| Formula | Space group | Method | Result |
|---|---|---|---|
| FNa3O4Se | P-43m | HSE06 hybrid DFT | computed VBM–CBM gap 6.21 eV |
| N2Sn2Sr3 | P2_1/m | r2SCAN, from the Fermi surface | direction-averaged plasma frequency 2.51 eV |
| PdS2Ti | P3m1 | r2SCAN meta-GGA | optical permittivity ε_opt 35.70 |
| CTi6 | R-3m | phonons alone in PBEsol, at 300 K | electron mean free path at room temperature 2.5 nm |